Simulation summary

According to r2SCAN+rVV10, monoclinic KTlWS4 (P21/m) has a principal EFG component Vzz at the K site of -1.44 ×10²¹ V/m², an asymmetry parameter η of the K EFG tensor of 0.59, an abs(CQ) for K of 2.10 MHz, a highest pure quadrupole resonance frequency of potassium of 1.11 MHz, a principal EFG component Vzz at the Tl site of 0.87 ×10²¹ V/m² and an asymmetry parameter η of the Tl EFG tensor of 0.87.

At the r2SCAN+rVV10 level, rhombohedral K2Na2HgP2 (R-3m) shows a principal EFG component Vzz at the K site of 0.64 ×10²¹ V/m², an asymmetry parameter η of the K EFG tensor of 0.00, an abs(CQ) for K of 0.927 MHz, a highest pure quadrupole resonance frequency of potassium of 0.464 MHz, a principal EFG component Vzz at the Na site of 1.58 ×10²¹ V/m² and an asymmetry parameter η of the Na EFG tensor of 0.00.

At the DFT (r2SCAN) level, monoclinic Hf2ZrNi3PdAs4 (Pm) shows a principal EFG component Vzz at the Zr site of -3.89 ×10²¹ V/m², an asymmetry parameter η of the Zr EFG tensor of 0.54, an abs(CQ) for Zr of 16.6 MHz and a highest pure quadrupole resonance frequency of zirconium of 4.73 MHz.

At the DFT (r2SCAN) level, cubic Sr2PtZrO6 (Fm-3m) shows a principal EFG component Vzz at the Sr site of 0.00 ×10²¹ V/m², a principal EFG component Vzz at the Pt site of 0.00 ×10²¹ V/m², a principal EFG component Vzz at the Zr site of 0.00 ×10²¹ V/m², a principal EFG component Vzz at the O site of 9.88 ×10²¹ V/m², an asymmetry parameter η of the O EFG tensor of 0.00 and an abs(CQ) for O of 6.11 MHz.

At the DFT (r2SCAN) level, La6CoNiIn2 (P-1) shows a principal EFG component Vzz at the Co site of -12.3 ×10²¹ V/m², an asymmetry parameter η of the Co EFG tensor of 0.03, an abs(CQ) for Co of 125 MHz, a highest pure quadrupole resonance frequency of cobalt of 26.8 MHz, a principal EFG component Vzz at the Ni site of 5.22 ×10²¹ V/m² and an asymmetry parameter η of the Ni EFG tensor of 0.14.

At the DFT (r2SCAN) level, orthorhombic ScCoAl (Pnma) shows a principal EFG component Vzz at the Sc site of -2.11 ×10²¹ V/m², an asymmetry parameter η of the Sc EFG tensor of 0.95, an abs(CQ) for Sc of 11.2 MHz, a highest pure quadrupole resonance frequency of scandium of 2.17 MHz, a principal EFG component Vzz at the Co site of -2.18 ×10²¹ V/m² and an asymmetry parameter η of the Co EFG tensor of 0.57.

At the DFT (r2SCAN) level, Cs2BaPa2O7 (I4/mmm) shows a principal EFG component Vzz at the Cs site of 1.70 ×10²¹ V/m², an asymmetry parameter η of the Cs EFG tensor of 0.00, an abs(CQ) for Cs of 0.141 MHz, a highest pure quadrupole resonance frequency of cesium of 0.030 MHz, a principal EFG component Vzz at the Ba site of -1.28 ×10²¹ V/m² and an asymmetry parameter η of the Ba EFG tensor of 0.00.

At the r2SCAN+U level, rhombohedral Rb2CoPdCl6 (R-3m) shows a principal EFG component Vzz at the Rb site of 0.022 ×10²¹ V/m², an asymmetry parameter η of the Rb EFG tensor of 0.00, an abs(CQ) for Rb of 0.070 MHz, a highest pure quadrupole resonance frequency of rubidium of 0.035 MHz, a principal EFG component Vzz at the Co site of 8.34 ×10²¹ V/m² and an asymmetry parameter η of the Co EFG tensor of 0.00.